Calculated properties

formula & space group & functional & remark & ΔEf [eV atom⁻¹] & experimental value \\
\hline
Al3Ru6Ta2Ti & P-3m1, No. 164 & hybrid DFT (HSE06) & - & -1.01 & - \\
ZrBi3Ag3S8 & R-3m, No. 166 & hybrid DFT (HSE06) & - & -0.55 & - \\
β-PtO2 & Pnnm & DFT (LDA) & doubtful: it includes the strain energy of another functional's geometry & -0.86 & PtO2 (phase not stated): formation enthalpy -133.98 kJ/mol (298 K) \\
PdNi5C2 & C2, No. 5 & r²SCAN+rVV10 & doubtful: it includes the strain energy of another functional's geometry & 0.10 & - \\